Computed values

At the DFT-r2SCAN level, Ti2V4C5 in C2/m, #12 shows a resistivity at 300 K of a square wire 8 nm wide in r2SCAN of 45.9 μΩ cm. At the the bands' velocities (r2SCAN, with PBEsol's spin-orbit correction) level, BiThTe in P4/nmm, #129 (spin-orbit: if heavy) shows a plasma energy in r2SCAN, with any correction for spin-orbit coupling of 3.78 eV. According to r2SCAN+rVV10, PHF4 in Pnma, #62 has a shear modulus of 7 GPa and a Young's modulus of 18 GPa. According to HSEsol, BeHgSi2As4 in I-4, #82 has a calculated band gap of 1.6 eV. According to DFT-r2SCAN, RaMnO3 in P63/mmc, #194 has a shear modulus of 34 GPa and a Young's modulus of 90 GPa. According to perturbation theory (r2SCAN+U), Cu4Pt3O8 in R-3m (temperature: 600, bands: hse06, carriers: holes, doping: 19) has an electronic permittivity, as AMSET was given it of 9.6. According to a calculation of effective masses (r2SCAN on HSE06's structure, without spin-orbit coupling), Li2InGeO3N in Pmn21, #31 has a distance from the electrons' edge to the other spin's of 0.00 eV, an electrons' distance to the next band at their edge of 2.12 eV, a holes' least distance to the next band, among the states near their edge of 0.00 eV, a hole mass in the lightest direction of 1.53 mₑ, a hole mass in the heaviest direction of 28.21 mₑ and a distance from the holes' edge to the other spin's of 0.00 eV. According to Boltzmann equation in PET-MAD, on a structure that the potential relaxed and DFT didn't, TlMg4V3O12 in I-42d (temperature: 300) has a mean lattice thermal conductivity at 300 K by the Boltzmann equation in a learned potential of 1.93 W/(m K), a lattice thermal conductivity in its best direction at 300 K by the Boltzmann equation in a learned potential of 2.11 W/(m K), a lattice thermal conductivity in its worst direction at 300 K by the Boltzmann equation in a learned potential of 1.57 W/(m K), a ratio of the best direction's lattice thermal conductivity to the worst's at 300 K by the Boltzmann equation in a learned potential of 1.34, a mean lattice thermal conductivity with one isotope of each element at 300 K by the Boltzmann equation in a learned potential of 1.93 W/(m K) and a mean width of the phonons, as a share of their frequency, at 300 K by the Boltzmann equation in a learned potential of 3.74 %.